Computed values

NaLiSn4Cl10 [I422], at 6 GPa by DFT-r2SCAN -> calculated min. direct gap 2.983 eV
rhombohedral F8InNa5 [R-3m], relaxed from R-3m by PET-MAD-S 1.6 (machine-learned potential) -> formation enthalpy -2.93 eV atom⁻¹
orthorhombic ordered PbCdS1.5Se0.5 [Pmm2] by SCAN -> formation enthalpy -0.51 eV atom⁻¹
hexagonal Ag9InSn2 [P-6m2], ε_biax = +1.5% in the (0001) plane by DFT-r2SCAN (remark: doubtful) -> energy relative to the unstrained structure 3.569 meV per atom
rhombohedral BaBiO3 [R-3] by WC -> calculated band gap 0.35 eV
Sc5P4S [I4/mmm], at 9 GPa by HISS -> V/N 17.1 Å³/atom
tetragonal GaPd5Sn [P4/mmm] by TASK -> electronic density of states near the Fermi level (within about 0.2 eV) 0.263 states/eV per atom
hexagonal MoNi3 [P6_3/mmc] by DFT-r2SCAN -> bulk modulus K 251 GPa
orthorhombic S8Ta2VW [Imm2], under 0.5 GPa pressure by PBEsol+DMFT -> largest screened d-shell local moment in the paramagnetic phase 0.329 μ_B, largest instantaneous d-shell magnetic moment 1.814 μ_B, quasi-particle mass in units of the bare band mass 1.089
monoclinic Cd5MgSe3Te3 [Pm] by DFT-HSE06 -> lattice constant a 7.739 Å, b lattice parameter 4.475 Å, unit-cell parameter c 10.97 Å, D_calc 5.273 g cm⁻³, average nearest-neighbor distance 2.704 Å, conventional unit cell angle β 90.03 °
tetragonal BLiSe2 [I-42d], uniaxial [001] strain of -1.5%, laterally clamped by DFT-PBEsol -> hole conductivity effective mass (directional harmonic mean) 0.359 m₀, median ħω of optical transitions 5.786 eV, energy relative to the unstrained structure 1.108 meV per atom, σ (uniaxial, tension positive) -0.989 GPa
tetragonal AuMgPdTa [P4mm] by SCAN+rVV10 -> formation enthalpy -0.46 eV atom⁻¹